One impact of a neutral 25 eV Ar atom on fluorinated monoclinic HfO2(-111) surface with 18.3 F atoms per nm² (off-normal angle 75°, line of incidence missing F at 1.8 Å above the top by 0.66 Å and F at 1.0 Å above the top by 1.29 Å, substrate at 0 K, z measured downward from the highest host atom, z < 0 above) was studied in r²SCAN molecular dynamics (remark: one trajectory, not a mean), where its ΔPE at 1.2 fs equals -0.01 eV, its ΔPE at 7.1 fs equals 0.03 eV, its ΔPE at 13 fs equals 0.14 eV, its ΔPE at 18.9 fs equals 0.24 eV, its ΔPE at 24.9 fs equals 0.19 eV and its ΔPE at 30.8 fs equals 0.09 eV.

Within r²SCAN molecular dynamics, one impact of a neutral 50 eV Ar atom on Si(111), with one CH3 on each top Si atom (incident along the normal, aimed at a point 0.1 Å from the highest Si atom, on a line that passes 0.96 Å from H 2.3 Å above the top and 0.99 Å from H 2.3 Å above the top, slab at 0 K, depths below the host's highest atom, negative above it) (remark: one trajectory, not a mean) is found to have a ΔPE at 28 fs of 19.30 eV, a ΔPE at 40.7 fs of 14.99 eV, a ΔPE at 73.4 fs of 23.57 eV, a ΔPE at 143.6 fs of 34.49 eV, a ΔPE at 224.1 fs of 28.19 eV and a ΔPE at 304.7 fs of 26.85 eV.

One impact of a neutral 50 eV Ar atom on clean Si0.5Ge0.5(100) p(2x2) slab with tilted dimers (incident at 30° from the normal, on a line that passes 1.60 Å from Ge 1.5 Å below the top and 0.75 Å from Ge 2.9 Å below the top, slab at 0 K, depths below the host's highest atom, negative above it) was studied in r²SCAN molecular dynamics (remark: one trajectory, not a mean), where its ΔPE at 0.8 fs equals -0.04 eV, its ΔPE at 5 fs equals 0.00 eV, its ΔPE at 9.2 fs equals 0.22 eV, its ΔPE at 13.4 fs equals 0.94 eV, its ΔPE at 17.7 fs equals 2.89 eV and its ΔPE at 22 fs equals 7.80 eV.

Within r²SCAN molecular dynamics, the recoil ejection of Mo from the surface of initially clean Mo(110) with 14.3 H atoms added per nm² (single MD trajectory, 8.582 eV outward normal recoil of Mo (10 Mo-Mo, 3 Mo-H surface bonds, depth 1.08 Å below the top atom), cell area 0.84 nm², 0 K) is found to have a ΔPE at 134.97 fs of 7.42 eV and a ΔPE at 176.77 fs of 7.65 eV.

One impact of a neutral 50 eV Ar atom on β-Si3N4(0001) carrying 6.0 nm⁻² F and 6.0 nm⁻² NH (incident at 90° to the surface plane, undeflected path 0.15 Å from H and 0.52 Å from N, respectively 0.7 Å above and 0.2 Å below the highest host atom, depth positive below that atom, target temperature 0 K) was studied in r²SCAN molecular dynamics (remark: one trajectory, not a mean), where its ΔPE at 253.4 fs equals 13.42 eV and its ΔPE at 335 fs equals 11.96 eV.